Task: estimate the PBEsol at r2SCAN's lattice result for $\mathrm{N_{Si}}$-$\mathrm{Sb_{Si}}$ in diamond cubic silicon in #227 (0 charge state, C_3v configuration).
Answer: ⟨d(N–Si)⟩ (defect N, 3 neighbors, 64-site cell, 1 k-point) 1.840 Å